DFT results

compound; system; method; remark; Bader charge on Hf [e]; net Bader charge of all ligands [e]; outward shift of the Hf atom [angstrom]; shortest Hf–surface bond length [angstrom]; number of unbroken bonds between the Hf atom and the surface
a-HfO2 with 6.7 F/nm²; top Hf atom (originally bonded to 5 F and 1 O) carrying 2 Br (the surface has 2 F fewer), surface unit cell of 1.19 nm²; r²SCAN+rVV10; "a state may be metastable; one patch of a glass that a learned potential made; the surface is metastable, as it has a lower form"; 2.71; -1.25; 0.18; 2.00; 5